compound, space group, case, method, result
BaSr2As2, P-3m1, O on As's site, r2SCAN+rVV10 with HSE06 band edges, emission FWHM at 300 K for hole capture in charge state 0 0.40 eV
thortveitite (Sc2Si2O7), -, Sc-on-Si antisite defect (ScSi), r2SCAN with HSE06 band edges, luminescence band width at 300 K for capture of an electron by the defect with charge 0 0.66 eV